the isolated neutral Mn–Os diatomic system (state: lowest found, energy reference: free atoms) was studied in scalar-relativistic MP2 (remark: not checked against measurements; lacks spin-orbit coupling, which matters here; less sure, as one determinant describes the pair poorly; far from CCSD(T), as second order isn't enough), where its interaction potential at an internuclear distance of 1.5 Å equals 4.832 eV.